First-principles data

Crystal	System	Method	Ge-O Wiberg bond order (bond to the leaving group)	Intrinsic atomic orbital charge on the central Ge [e]	Intrinsic atomic orbital charge on the leaving O [e]
the third transition state in the aqueous cleavage of the Ge-O bond of Ge(OH)3-OGeH3 (a cluster model of GeO2) by HF2⁻	3 further explicit waters, etchant at 1 mol/L, associative path; at this point: Ge-O breaks	ωB97M-V/SMD//B3LYP-D4	0.08	1.81	-0.86